{"compound": "rearranged form of amorphous SiO2 with free OH, then modified (added HCl: 2.8 per nm²)", "system": "recoil ejection of H2O from the surface, kick along the outward normal to the group H2O as a whole, which has no covalent bonds to the surface and whose O lies 0.83 Å below the highest atom, 1.45 nm² cell at 0 K, one trajectory after a recoil of 1.018 eV", "method": "r2SCAN molecular dynamics", "remark": "may be off, as the trajectory didn't conserve energy well; a learned potential made the glass", "sphere-integrated magnetic moment on the H2O fragment after 16.3 fs [μ_B]": 0.00, "sphere-integrated magnetic moment on the H2O fragment after 32.8 fs [μ_B]": 0.00, "sphere-integrated magnetic moment on the H2O fragment after 49.3 fs [μ_B]": 0.00, "sphere-integrated magnetic moment on the H2O fragment after 68.8 fs [μ_B]": 0.00, "sphere-integrated magnetic moment on the H2O fragment after 88.3 fs [μ_B]": 0.00, "sphere-integrated magnetic moment on the H2O fragment after 109.3 fs [μ_B]": 0.00}